[rev-vdW-DF2] surface reaction CNH2(ads) → CNH(ads) + H(ads) on ScSi(010) with mixed Sc/Si termination (c < a < b) (remark: not checked against measurements; the program warned about an electronic state): reaction energy for separately adsorbed reactants and products = -0.68 eV
[r2SCAN] a-InGaZnO4 (cooling rate 270 K/ps), Zn atom (neighbours O at 1.91, 1.99 and 2.03 Å; H at 1.69 Å; nearest metal In at 3.05 Å; 1.69 Å from the defect) at an O vacancy holding two H (charge +2; as one H on metal and a hydroxyl; the missing O was bonded to 1 In, 1 Ga and 2 Zn; nearest metals Ga at 1.8 Å, Zn at 2.1 Å, In at 2.3 Å, Zn at 2.5 Å and Zn at 3.3 Å) (remark: not checked against measurements; a learned potential made the glass; without the cell's charged background, about 0.2 eV higher per unit of positive charge; with the core hole its sign may differ): initial-state Zn 1s core-level binding energy shift relative to the Zn average in the defect-free film = 0.66 eV, defect-induced initial-state shift in the Zn 1s binding energy of the same atom = 0.33 eV
[PBEsol at r²SCAN's lattice] diamond cubic Si in Fd-3m, B on Si's site next to interstitial Mn, charge +1, C3v symmetry, local vibrational mode: the only one: harmonic frequency calculated in the 64-atom host supercell with one k-point = 645 cm^-1
[harmonic transition-state theory on RPBE//rev-vdW-DF2] CCCHCHCCHO* dissociation to CCCHCHCCO* + H* at the (111) surface of molybdenum: lg(k_fwd/s⁻¹) at 200 °C = 10.2, lg(k_fwd/s⁻¹) at 300 °C = 10.7, lg(k_fwd/s⁻¹) at 400 °C = 11.1, 300 °C reverse rate constant per site at unit coverages, log10(k/s⁻¹) = 4.6
[r2SCAN] Ru in P63/mmc, No. 194, isolated [2-1-10] wire in vacuum, 0.94 nm in diameter,, 14 atoms/cell (remark: magnetic here, unlike the bulk, perhaps spuriously; functionals differ widely on its moments; its moments gain little, and may vanish with more k-points): density of states at the Fermi level = 1.06 states/(eV atom)
[transition-state theory on r²SCAN+rVV10] hydroxylated (101) face of α-cristobalite (SiO2) bearing 4.9 Q³ silanols per nm², etch step (*O)SiF3 + PF5(g) → *OPF4 + SiF4(g) (PF5 breaking the last Si-O back bond; once the site has reacted with 2 HF), 1.63 nm² supercell (remark: this method missed its lab check on barriers): log₁₀ of the barrier-crossing rate (s⁻¹ per free site) from the gas phase at 25 °C and 1 Torr = -23.7, log₁₀ of the barrier-crossing rate (s⁻¹ per free site) from the gas phase at 250 °C and 1 Torr = -14.5, log₁₀ of the barrier-crossing rate (s⁻¹ per free site) from the gas phase at 600 °C and 1 Torr = -9.3, log10 of the forward rate constant (s⁻¹) at 25 °C, starting from the adsorbed reactant = -18.2, log10 of the forward rate constant (s⁻¹) at 250 °C, starting from the adsorbed reactant = -6.7, log10 of the forward rate constant (s⁻¹) at 600 °C, starting from the adsorbed reactant = -0.6
[rev-vdW-DF2] unfunctionalized TiN(100), ordered monolayer of the thiol C12H10S (R-SH → RS* + ½ H2, R = biphenyl-4-yl), molecular coverage 3.2 nm⁻², 2 per periodic cell (remark: this kind of calculation missed its lab check; such changes were mostly too negative): ΔΦ = 0.84 eV
[LDA on r²SCAN+rVV10 geometries] (11-20) 180° domain wall in wurtzite Al0.792B0.208N, (11-20) armchair IDB, one 240-site random-alloy cell (remark: not checked against measurements; a lower form on the path isn't counted): domain wall energy = 375 mJ/m²
[HSE06 (partly with r²SCAN force constants) + T-matrix and Boltzmann transport] β-Si3N4, oxygen substituting for nitrogen (ON), N position 2c on the triad axis, defect charge +1, n_defect = 1 × 10²⁰ cm⁻³, carrier–phonon scattering omitted, orientation-averaged (remark: the same calculation in r2SCAN missed its lab check on dopants that give free carriers; the defect's scattering is probably a little low; this method makes the pure crystal's conductivity far too high): kL (T = 200 K) = 330 W/mK, kL (T = 400 K) = 127 W/mK, kL (T = 600 K) = 77.0 W/mK
[ωB97M-V//r²SCAN+rVV10] a-HfO2 (6.7 OH/nm²), reaction CF3C2H4SH → C3H4F3S* + H* (by S-H scission), 1.19 nm² surface unit cell (remark: not checked against measurements; one patch of a glass that a learned potential made; the product is barely a minimum): ΔE, separated reactants → adsorbed products = -0.96 eV
[ωB97M-V//ωB97X-D3(BJ)] dissociative electron capture by gaseous C3F6 to give CF3CCF2⁻ and atomic fluorine, parent molecule: hexafluoropropene (remark: not checked against measurements): thermochemical threshold at 0 K = 2.11 eV
[ωB97M-V with measured sublimation enthalpies and rev-vdW-DF2's formation energy of the solid] reaction RhCp(CO)2(g) + 2 AlH3(N(CH3)3)(g) → RhAl(s) + AlCp(g) + 2 N(CH3)3(g) + 2 CO(g) + 3 H2(g) (remark: this method missed its lab check): ΔHr at 298 K = -0.97 eV
[rev-vdW-DF2] OBO adsorbed on the Ir(211) surface: q_ads (Bader) = -0.53 e, ΔΦ upon adsorption (1 adsorbate per 1.09 nm²) = 0.23 eV, maximum harmonic vibrational wavenumber of the adsorbate = 1726 cm^-1
[transition-state theory on r²SCAN+rVV10] bare W(110), Mo(CO)6 adsorbed on a full inhibitor layer of trimethoxy(propyl)silane (bound by Si(nPr)(OMe)3 → SiC5H13O2* + CH2O* + ½ H2; 2.0 per nm²), less one molecule per cell,, 1.48 nm² cell, gas at 10 Pa (remark: not checked against measurements; the reference layer relaxed to a lower form; with estimated vibrations): log10 of the equilibrium fractional coverage of the molecular (non-dissociated) precursor state at 250 °C, ignoring its reactions = -7.4
[r2SCAN] interstitial O2 molecule in 4:2:3 amorphous In-Ga-Zn oxide (ratio In:Ga:Zn), charge q = 0, triplet-state O2, no bonds from either O to metal cations (remark: a learned potential made the glass): bond length d(O-O) = 1.217 Å, harmonic frequency of the defect's highest localized mode with the host clamped = 1509 cm^-1, mean Bader charge on those oxygen atoms = -0.06 e
[LAK] Si_Hf in the TaN(001)–m-HfO2(001)–TaN(001) capacitor stack, distance to the outermost electrode plane 2.5 Å, interface 1, neighbours: 1 N, 6 O, sheet density 7.5×10¹³ cm⁻² (remark: one site in one model; includes a wider rearrangement of the stack; not checked against measurements): E_form at the electrode EF (vs. Si and hcp Hf) = 3.68 eV